First-principles data

r²SCAN run on trigonal Li3SmBi2 in P-3m1 finished: distance between the nearest lithium and bismuth atoms = 2.80 Å, shortest Li–Li distance = 2.90 Å, distance between the nearest samarium and bismuth atoms = 3.27 Å
r²SCAN run on monoclinic CuTi8N4 in C2/m finished: unscreened Drude plasma energy = 2.39 eV, minimum unscreened ħω_p over polarizations = 1.64 eV, lowest volume plasmon energy Ep = 14.53 eV, percentage of solar radiation absorbed by an opaque slab = 46 %, visible light transmission (VLT) through a 10 nm film = 26 %, hyperbolic window width = 0.00 eV